Calculated properties

We ran RPBE on InP (F-43m) (relaxed [100] tensile loading at a fixed hydrostatic pressure of 4 GPa, with the pressurized crystal as the stress and strain reference) (remark: past the first instability in r2SCAN) and found that its true tensile stress (at 27.5% tensile strain) is 17.9 GPa, its true tensile stress (at 30% tensile strain) is 18.5 GPa, its true tensile stress (at 32.5% tensile strain) is 18.7 GPa and its true tensile stress (at 35% tensile strain) is 18.2 GPa.
When Si (Fd-3m) (stretched along [221], otherwise unconstrained) is calculated with r²SCAN, the true tensile stress (at 15% tensile strain) is 19.6 GPa, the true tensile stress (at 17.5% tensile strain) is 21.1 GPa, the true tensile stress (at 20% tensile strain) is 22.0 GPa, the true tensile stress (at 22.5% tensile strain) is 22.2 GPa, the true tensile stress (at 25% tensile strain) is 22.1 GPa and the true tensile stress (at 27.5% tensile strain) is 16.0 GPa.
When Nb (Im-3m) (stretched along [110], otherwise unconstrained) is calculated with RPBE (remark: past the first instability in r2SCAN), the true tensile stress (at 45% tensile strain) is 25.5 GPa.
When TiN (Fm-3m) (stretched along [111], otherwise unconstrained) is calculated with PBEsol (remark: past the first instability in r2SCAN), the true tensile stress (at 32.5% tensile strain) is 101.8 GPa, the true tensile stress (at 35% tensile strain) is 105.0 GPa, the true tensile stress (at 37.5% tensile strain) is 107.5 GPa, the true tensile stress (at 40% tensile strain) is 109.1 GPa, the true tensile stress (at 42.5% tensile strain) is 109.6 GPa and the true tensile stress (at 45% tensile strain) is 108.6 GPa.
We ran PBEsol on Al2O3 (R-3c) (corundum prototype, [10-1-1] tensile test, uniaxial stress state) and found that its true tensile stress (at 12.5% tensile strain) is 19.6 GPa.
We ran r²SCAN on Cu (Fm-3m) (relaxed [100] tensile loading at a fixed hydrostatic pressure of 4 GPa, with the pressurized crystal as the stress and strain reference) and found that its true tensile stress (at 1% tensile strain) is 0.94 GPa, its true tensile stress (at 2.5% tensile strain) is 2.48 GPa, its true tensile stress (at 5% tensile strain) is 5.35 GPa and its true tensile stress (at 7.5% tensile strain) is 8.38 GPa.
We ran RPBE on W (Im-3m) (uniaxial tension along [100] superimposed on a constant hydrostatic tensile stress of 2 GPa, other stress components relaxed, stress and strain relative to the hydrostatic state) and found that its true tensile stress (at 15% tensile strain) is 27.1 GPa and its true tensile stress (at 17.5% tensile strain) is 26.1 GPa.
When Ga2O3 (C2/m) (β-Ga2O3 structure, b < c < a, β = 104°, uniaxial tensile stress along [010]) is calculated with PBEsol (remark: past the first instability in r2SCAN), the true tensile stress (at 10% tensile strain) is 19.0 GPa, the true tensile stress (at 12.5% tensile strain) is 21.4 GPa, the true tensile stress (at 15% tensile strain) is 22.8 GPa, the true tensile stress (at 16.1% tensile strain) is 23.0 GPa, the true tensile stress (at 17.5% tensile strain) is 22.8 GPa and the true tensile stress (at 20% tensile strain) is 20.0 GPa.
When Ta (Im-3m) (uniaxial strain ⊥ (111), zero transverse strain) is calculated with PBEsol (remark: past the first instability in r2SCAN), the true tensile stress (at 27% tensile strain) is 34.3 GPa, the true tensile stress (at 30% tensile strain) is 35.5 GPa, the true tensile stress (at 33% tensile strain) is 36.3 GPa, the true tensile stress (at 36% tensile strain) is 36.9 GPa, the true tensile stress (at 39% tensile strain) is 37.3 GPa and the true tensile stress (at 42% tensile strain) is 37.5 GPa.
We ran PBEsol on Au (Fm-3m) (in tension along [110], other stresses relaxed) (remark: so low a stress is rough, and there may be a later peak) and found that its true tensile stress (at 7.5% tensile strain) is 1.26 GPa and its true tensile stress (at 10% tensile strain) is 1.01 GPa.
When TiSi2 (Fddd) (C54 structure, axes b < a < c, in tension along [100], other stresses relaxed) is calculated with r²SCAN, the true tensile stress (at 1% tensile strain) is 3.13 GPa, the true tensile stress (at 2.5% tensile strain) is 7.36 GPa, the true tensile stress (at 5% tensile strain) is 13.1 GPa, the true tensile stress (at 7.5% tensile strain) is 17.3 GPa, the true tensile stress (at 8.8% tensile strain) is 19.0 GPa and the true tensile stress (at 10% tensile strain) is 20.3 GPa.
We ran RPBE on an ordered alloy formed by replacing 1 out of every 6 Al atoms with B in AlN (P6_3mc) (wurtzite, charge-neutral Al5BN6 supercell, space group P31m, uniaxial tension along [0001], other stress components relaxed) and found that its true tensile stress (at 1% tensile strain) is 3.42 GPa, its true tensile stress (at 2.5% tensile strain) is 8.65 GPa, its true tensile stress (at 5% tensile strain) is 17.0 GPa, its true tensile stress (at 6.2% tensile strain) is 20.6 GPa, its true tensile stress (at 7.5% tensile strain) is 23.7 GPa and its true tensile stress (at 8.4% tensile strain) is 24.9 GPa.
We ran RPBE on Ir (Fm-3m) (in tension along [100], other stresses relaxed) (remark: past the first instability in r2SCAN) and found that its true tensile stress (at 27.5% tensile strain) is 44.9 GPa and its true tensile stress (at 30% tensile strain) is 44.2 GPa.
When NiSi (Pnma) (MnP structure with b < a < c, under uniaxial tensile stress in the [100] direction) is calculated with RPBE (remark: not well converged with the k-mesh, so an early peak may not be real), the true tensile stress (at 3.4% tensile strain) is 2.83 GPa, the true tensile stress (at 3.8% tensile strain) is 2.87 GPa, the true tensile stress (at 5% tensile strain) is 3.74 GPa and the true tensile stress (at 7.5% tensile strain) is 4.98 GPa.
We ran r²SCAN on an ordered alloy with Al on 1 of 4 Ga sites in GaAs (F-43m) (neutral Ga3AlAs4 cell of symmetry P-43m, in tension along [111], other stresses relaxed) and found that its true tensile stress (at 1% tensile strain) is 1.37 GPa, its true tensile stress (at 2.5% tensile strain) is 3.38 GPa, its true tensile stress (at 5% tensile strain) is 6.51 GPa, its true tensile stress (at 7.5% tensile strain) is 9.20 GPa, its true tensile stress (at 10% tensile strain) is 11.3 GPa and its true tensile stress (at 12.5% tensile strain) is 12.8 GPa.
When PtAl2 (Fm-3m) (CaF2 prototype, tensile axis ∥ [100], all other σij = 0) is calculated with RPBE, the true tensile stress (at 1% tensile strain) is 0.81 GPa, the true tensile stress (at 2.5% tensile strain) is 1.94 GPa, the true tensile stress (at 5% tensile strain) is 3.69 GPa and the true tensile stress (at 7.5% tensile strain) is 5.35 GPa.
We ran RPBE on GaN (P6_3mc) (wurtzite, uniaxial tension along [2-1-10], all other stress components relaxed) and found that its true tensile stress (at 15% tensile strain) is 27.4 GPa, its true tensile stress (at 17.5% tensile strain) is 29.5 GPa, its true tensile stress (at 20% tensile strain) is 31.1 GPa, its true tensile stress (at 22.5% tensile strain) is 32.1 GPa, its true tensile stress (at 25% tensile strain) is 32.6 GPa and its true tensile stress (at 27.5% tensile strain) is 32.6 GPa.
We ran RPBE on MoSi2 (I4/mmm) (C11b-type, [001] tensile loading, transverse and shear stresses relaxed) (remark: past the first instability in r2SCAN) and found that its true tensile stress (at 10% tensile strain) is 27.9 GPa, its true tensile stress (at 12.5% tensile strain) is 30.9 GPa, its true tensile stress (at 15% tensile strain) is 32.6 GPa, its true tensile stress (at 17.5% tensile strain) is 33.4 GPa, its true tensile stress (at 20% tensile strain) is 33.1 GPa and its true tensile stress (at 22.5% tensile strain) is 32.3 GPa.
We ran PBEsol on CaF2 (Fm-3m) (CaF2 prototype, tensile axis ∥ [110], all other σij = 0) and found that its true tensile stress (at 1% tensile strain) is 0.95 GPa, its true tensile stress (at 2.5% tensile strain) is 2.31 GPa, its true tensile stress (at 5% tensile strain) is 4.40 GPa, its true tensile stress (at 7.5% tensile strain) is 6.25 GPa and its true tensile stress (at 10% tensile strain) is 7.81 GPa.
When CeO2 (Fm-3m) (CaF2 prototype, tensile axis ∥ [111], all other σij = 0) is calculated with RPBE, the true tensile stress (at 1% tensile strain) is 1.06 GPa, the true tensile stress (at 2.5% tensile strain) is 2.50 GPa, the true tensile stress (at 5% tensile strain) is 4.50 GPa, the true tensile stress (at 7.5% tensile strain) is 5.78 GPa, the true tensile stress (at 10% tensile strain) is 6.57 GPa and the true tensile stress (at 12.5% tensile strain) is 6.84 GPa.
When Mo (Im-3m) (stretched along [110], otherwise unconstrained) is calculated with r²SCAN (remark: past the first instability in r2SCAN), the true tensile stress (at 37.5% tensile strain) is 42.6 GPa.
We ran r²SCAN on CoSi2 (Fm-3m) (fluorite structure, [100] tension at a constant hydrostatic pressure of 4 GPa, other stress components relaxed, stress and strain relative to the hydrostatic state) (remark: run without spin, though a magnetic state lies lower at the highest stress; past the first instability in r2SCAN) and found that its true tensile stress (at 15% tensile strain) is 16.6 GPa, its true tensile stress (at 17.5% tensile strain) is 18.6 GPa, its true tensile stress (at 20% tensile strain) is 21.1 GPa, its true tensile stress (at 22.5% tensile strain) is 24.2 GPa, its true tensile stress (at 25% tensile strain) is 27.2 GPa and its true tensile stress (at 27.5% tensile strain) is 30.1 GPa.
When Rh (Fm-3m) (stretched along [210], otherwise unconstrained) is calculated with r²SCAN, the true tensile stress (at 11.2% tensile strain) is 21.4 GPa and the true tensile stress (at 12.5% tensile strain) is 20.7 GPa.
We ran r2SCAN+rVV10 on C (P63/mmc) (graphitic structure, in tension along [0001], other stresses relaxed) and found that its true tensile stress (at 1% tensile strain) is 0.39 GPa, its true tensile stress (at 2.5% tensile strain) is 0.88 GPa, its true tensile stress (at 5% tensile strain) is 1.49 GPa, its true tensile stress (at 7.5% tensile strain) is 1.92 GPa, its true tensile stress (at 10% tensile strain) is 2.16 GPa and its true tensile stress (at 12.5% tensile strain) is 2.28 GPa.
We ran PBEsol on In (I4/mmm) (body-centred tetragonal structure, in tension along [110], other stresses relaxed) (remark: in r2SCAN the structure is unstable, or nearly so, even before it's strained; so low a stress is rough, and there may be a later peak) and found that its true tensile stress (at 0.5% tensile strain) is 0.05 GPa, its true tensile stress (at 1% tensile strain) is 0.09 GPa, its true tensile stress (at 1.37% tensile strain) is 0.10 GPa, its true tensile stress (at 1.74% tensile strain) is 0.11 GPa, its true tensile stress (at 1.93% tensile strain) is 0.11 GPa and its true tensile stress (at 2.1% tensile strain) is 0.11 GPa.
When RuAl (Pm-3m) (stretched along [221], otherwise unconstrained) is calculated with RPBE (remark: past the first instability in r2SCAN), the true tensile stress (at 15% tensile strain) is 22.3 GPa, the true tensile stress (at 17.5% tensile strain) is 22.8 GPa, the true tensile stress (at 20% tensile strain) is 22.6 GPa and the true tensile stress (at 22.5% tensile strain) is 22.3 GPa.
We ran PBEsol on TaN (P-6m2) (isostructural with WC, tensile axis [2-1-10], superposed isotropic pressure held at 4 GPa, remaining stresses relaxed, stress and strain with respect to the hydrostatically compressed crystal) and found that its true tensile stress (at 27.5% tensile strain) is 63.7 GPa.
When LiNbO3 (R3c) (LiNbO3-type structure, in tension along [2-1-10], other stresses relaxed) is calculated with PBEsol, the true tensile stress (at 1% tensile strain) is 1.61 GPa, the true tensile stress (at 2.5% tensile strain) is 4.03 GPa, the true tensile stress (at 5% tensile strain) is 7.56 GPa, the true tensile stress (at 6.2% tensile strain) is 8.93 GPa, the true tensile stress (at 7.5% tensile strain) is 9.79 GPa and the true tensile stress (at 8% tensile strain) is 9.97 GPa.
When MoS2 (P63/mmc) (2H polytype, in tension along [2-1-10], other stresses relaxed) is calculated with rev-vdW-DF2 (remark: the structure may change to another form before the highest stress), the true tensile stress (at 22.5% tensile strain) is 16.2 GPa.
We ran PBEsol on Al3Sc (Pm-3m) (L12 structure, in tension along [110], other stresses relaxed) and found that its true tensile stress (at 1% tensile strain) is 1.77 GPa, its true tensile stress (at 2.5% tensile strain) is 4.10 GPa, its true tensile stress (at 5% tensile strain) is 6.91 GPa, its true tensile stress (at 7.5% tensile strain) is 8.48 GPa, its true tensile stress (at 10% tensile strain) is 8.94 GPa and its true tensile stress (at 12.5% tensile strain) is 9.56 GPa.
We ran r²SCAN on NbN (Fm-3m) (stretched along [111], otherwise unconstrained) (remark: in r2SCAN the structure is unstable, or nearly so, even before it's strained) and found that its true tensile stress (at 60% tensile strain) is 98.4 GPa.